Simulation summary

With HSE06, we obtain for free-standing monolayer WSe2 (2H) under 2% biaxial compression (remark: such values missed their lab check) an E_VBM vs. vacuum of -5.40 eV.
With HSE06+D3(BJ)//r2SCAN+rVV10, we obtain for bare GaN(10-10) (remark: a thin slab's edges, which may be those of its other face) a valence band maximum relative to the vacuum level of -6.27 eV and a conduction band minimum relative to the vacuum level of -3.46 eV.
With r2SCAN+rVV10, we obtain for free-standing monolayer 1T-HfS2 (remark: such values missed their lab check) an E_VBM vs. vacuum of -6.71 eV.
With r2SCAN+rVV10, we obtain for 4H-SiC(000-1), with one H on each top C atom (remark: a thin slab's edges, which may be those of its other face) an E_VBM − E_vac of -4.08 eV.